Calculations on RbBiP4O12 (space group C2/c) with r2SCAN yield a P 3p electron count per atom (filled states) of 1.1, a normalized first moment of the occupied P 3p projected density of states about the VBM of -5.89 eV, an O 2p electron count per atom (filled states) of 5.0 and a normalized first moment of the occupied O 2p projected density of states about the VBM of -3.01 eV. Calculations on barium bismuth antimonide (Ba3Bi2Sb4) (space group C2/m) with r2SCAN+rVV10 yield a Ba 5p electron count per atom (filled states) of 6.0, a Ba 5p-band center vs. EF (occupied states) of -14.21 eV, a Bi 6s electron count per atom (filled states) of 1.9, a Bi 6s-band center vs. EF (occupied states) of -10.97 eV, a Bi 6p electron count per atom (filled states) of 3.7 and a Bi 6p-band center vs. EF (occupied states) of -2.55 eV. Calculations on yttrium vanadium zinc nitride (Y2VZnN) (space group P4/mmm) with r2SCAN yield an Y 4d electron count per atom (filled states) of 2.2, an Y 4d-band center vs. EF (occupied states) of -2.10 eV, a V 3d electron count per atom (filled states) of 3.7, a V 3d-band center vs. EF (occupied states) of -1.97 eV, a Zn 3d electron count per atom (filled states) of 9.9 and a Zn 3d-band center vs. EF (occupied states) of -7.11 eV. Calculations on C20H20F6PS12 (space group P1) with r2SCAN+rVV10 yield a C 2p electron count per atom (filled states) of 2.7, a C 2p-band center vs. EF (occupied states) of -6.35 eV, a H 1s electron count per atom (filled states) of 0.6, a H 1s-band center vs. EF (occupied states) of -6.68 eV, a P 3p electron count per atom (filled states) of 0.8 and a P 3p-band center vs. EF (occupied states) of -9.94 eV. With r2SCAN, we obtain for intermetallic LaCo4 (space group I4/mmm) a La 5d electron count per atom (filled states) of 2.5, a La 5d-band center vs. EF (occupied states) of -2.57 eV, a La 4f electron count per atom (filled states) of 0.2, a La 4f-band center vs. EF (occupied states) of -1.86 eV, a Co 3d electron count per atom (filled states) of 7.7 and a Co 3d-band center vs. EF (occupied states) of -2.80 eV. Calculations on strontium zinc zirconium selenide (Sr2ZnZrSe5) (space group Cmc2_1) with r2SCAN+rVV10 yield a Zn 3d electron count per atom (filled states) of 10, a normalized first moment of the occupied Zn 3d projected density of states about the VBM of -6.44 eV, a Zr 4d electron count per atom (filled states) of 2.6, a Se 4p electron count per atom (filled states) of 5.0 and a normalized first moment of the occupied Se 4p projected density of states about the VBM of -2.16 eV. Calculations on Gd6NpO12 (space group R-3) with r2SCAN+U yield a Gd 5d electron count per atom (filled states) of 1.2, a normalized first moment of the occupied Gd 5d projected density of states about the VBM of -2.29 eV, a Gd 4f electron count per atom (filled states) of 7.1, a normalized first moment of the occupied Gd 4f projected density of states about the VBM of -2.07 eV, a Np 6d electron count per atom (filled states) of 1.7 and a normalized first moment of the occupied Np 6d projected density of states about the VBM of -3.51 eV. With r2SCAN+rVV10, we obtain for C12H12BIN8Pb (space group P-1) an I 5p electron count per atom (filled states) of 5.6 and a normalized first moment of the occupied I 5p projected density of states about the VBM of -0.33 eV. With r2SCAN, we obtain for monoclinic Cu2SiS3 a Cu 3d electron count per atom (filled states) of 9.8, a normalized first moment of the occupied Cu 3d projected density of states about the VBM of -2.05 eV, a Si 3p electron count per atom (filled states) of 2.2, a S 3p electron count per atom (filled states) of 4.8 and a normalized first moment of the occupied S 3p projected density of states about the VBM of -4.74 eV. With r2SCAN+rVV10, we obtain for potassium manganese selenide (K2MnSe2) (space group Ibam) a K 3p electron count per atom (filled states) of 6.0, a normalized first moment of the occupied K 3p projected density of states about the VBM of -13.67 eV, a Mn 3d electron count per atom (filled states) of 5.4, a normalized first moment of the occupied Mn 3d projected density of states about the VBM of -2.24 eV, a Se 4p electron count per atom (filled states) of 5.2 and a normalized first moment of the occupied Se 4p projected density of states about the VBM of -1.72 eV. With r2SCAN, we obtain for yttrium nickel silicide (Y3Ni5Si) (space group Imma) an Y 4d electron count per atom (filled states) of 2.2, an Y 4d-band center vs. EF (occupied states) of -2.16 eV, a Ni 3d electron count per atom (filled states) of 8.9, a Ni 3d-band center vs. EF (occupied states) of -1.76 eV, a Si 3p electron count per atom (filled states) of 3.2 and a Si 3p-band center vs. EF (occupied states) of -3.86 eV. With r2SCAN+U, we obtain for manganese(III) fluoride (space group Pbam) a Mn 3d electron count per atom (filled states) of 4.7, a normalized first moment of the occupied Mn 3d projected density of states about the VBM of -3.93 eV, a F 2p electron count per atom (filled states) of 5.6 and a normalized first moment of the occupied F 2p projected density of states about the VBM of -4.07 eV. With r2SCAN, we obtain for K2In2RuO6 (space group C2/m) a K 3p electron count per atom (filled states) of 5.9, a normalized first moment of the occupied K 3p projected density of states about the VBM of -13.84 eV, an In 5s electron count per atom (filled states) of 0.6, a normalized first moment of the occupied In 5s projected density of states about the VBM of -5.86 eV, an In 5p electron count per atom (filled states) of 0.7 and a normalized first moment of the occupied In 5p projected density of states about the VBM of -4.61 eV. Calculations on La2ZnAl2 (space group C2/m) with r2SCAN yield an Al 3p electron count per atom (filled states) of 2.4 and an Al 3p-band center vs. EF (occupied states) of -1.67 eV. With r2SCAN, we obtain for V2Ru3Ge (space group Cmmm) a V 3d electron count per atom (filled states) of 3.7, a V 3d-band center vs. EF (occupied states) of -2.64 eV, a Ru 4d electron count per atom (filled states) of 7.4, a Ru 4d-band center vs. EF (occupied states) of -3.40 eV, a Ge 4s electron count per atom (filled states) of 1.3 and a Ge 4s-band center vs. EF (occupied states) of -10.38 eV. Calculations on intermetallic BaAg3Sn2 (space group C2/m) with r2SCAN yield a Ba 5p electron count per atom (filled states) of 6.0, a Ba 5p-band center vs. EF (occupied states) of -13.81 eV, an Ag 4d electron count per atom (filled states) of 9.8, an Ag 4d-band center vs. EF (occupied states) of -4.88 eV, a Sn 5s electron count per atom (filled states) of 1.6 and a Sn 5s-band center vs. EF (occupied states) of -7.32 eV. Calculations on intermetallic Hf2Pt3 (space group Cmcm) with r2SCAN yield a Hf 5d electron count per atom (filled states) of 2.9, a Hf 5d-band center vs. EF (occupied states) of -3.30 eV, a Pt 5d electron count per atom (filled states) of 8.9 and a Pt 5d-band center vs. EF (occupied states) of -3.75 eV. With r2SCAN, we obtain for CsLaNb2O7 (space group P4/mmm) a Cs 5p electron count per atom (filled states) of 6.0, a normalized first moment of the occupied Cs 5p projected density of states about the VBM of -6.54 eV, a La 5d electron count per atom (filled states) of 1.1, a normalized first moment of the occupied La 5d projected density of states about the VBM of -2.74 eV, a La 4f electron count per atom (filled states) of 0.2 and a normalized first moment of the occupied La 4f projected density of states about the VBM of -1.65 eV. Calculations on Tl3BiNp2S6 (space group C2/m) with r2SCAN+rVV10 yield a Tl 6s electron count per atom (filled states) of 1.9, a normalized first moment of the occupied Tl 6s projected density of states about the VBM of -5.28 eV, a Tl 6p electron count per atom (filled states) of 0.9, a Bi 6s electron count per atom (filled states) of 2.0, a normalized first moment of the occupied Bi 6s projected density of states about the VBM of -11.02 eV and a Bi 6p electron count per atom (filled states) of 2.1. Calculations on calcium copper vanadium telluride (CaCuVTe3) (space group P2_1/m) with r2SCAN+rVV10 yield a Cu 3d electron count per atom (filled states) of 9.8, a Cu 3d-band center vs. EF (occupied states) of -2.76 eV, a V 3d electron count per atom (filled states) of 3.8, a V 3d-band center vs. EF (occupied states) of -1.33 eV, a Te 5s electron count per atom (filled states) of 1.8 and a Te 5s-band center vs. EF (occupied states) of -11.30 eV. With r2SCAN, we obtain for LaMgAu2Ga (space group I-4m2) a La 5d electron count per atom (filled states) of 2.2, a La 5d-band center vs. EF (occupied states) of -2.44 eV, a La 4f electron count per atom (filled states) of 0.2, a La 4f-band center vs. EF (occupied states) of -1.94 eV, an Au 5d electron count per atom (filled states) of 9.6 and an Au 5d-band center vs. EF (occupied states) of -5.11 eV. With r2SCAN, we obtain for Y4RuGe8 (space group Pmm2) a Ge 4p electron count per atom (filled states) of 2.7 and a Ge 4p-band center vs. EF (occupied states) of -2.77 eV. With r2SCAN, we obtain for intermetallic Li2In (space group Cmcm) an In 5s electron count per atom (filled states) of 1.3, an In 5s-band center vs. EF (occupied states) of -5.44 eV, an In 5p electron count per atom (filled states) of 2.8 and an In 5p-band center vs. EF (occupied states) of -1.74 eV. With r2SCAN+rVV10, we obtain for C2H2N4O3 (space group P21/c) a N 2p electron count per atom (filled states) of 3.1 and a normalized first moment of the occupied N 2p projected density of states about the VBM of -6.01 eV.